DFT results

GGA-PBEsol gives RhIr$_{2}$Mg$_{6}$ (P$\bar{3}$m1, trigonal) a volume of 16.2 Å³/atom.

GGA-PBEsol gives an InIr$_{2}$U$_{2}$(100) slab (P4/mbm, tetragonal) (t$_{film}$ = 7.6 Å) a density of states within about 0.2 eV of the Fermi level of 2.322 states/eV per atom, a spin polarisation near the Fermi level of 54.70 % and a largest spin moment on one atom of 1.885 μB.